formula & system & functional & remark & Ru 3d5/2 core-level binding energy relative to EF (calibrated against one experimental peak) [eV] & binding energy offset of the ruthenium 3d5/2 photoemission peak from the substrate's own peak [eV] \\
\hline
(2×2)-O_hcp/Ru(0001) at θ_O = 0.25 & surface Ru atom (bonded to O and 9 Ru, and to S of the adsorbate; 1.1 Å below the adsorbate-free surface's top heavy atom; one of 2 alike) beside intact adsorbed SF4, surface coverage 0.99 nm⁻² & RPBE ΔSCF on r2SCAN+rVV10 geometries & its lab check passed, but had no case like this; at best metastable, as a reacted form is lower; a bond of the surface opens & 279.98 & -0.02 \\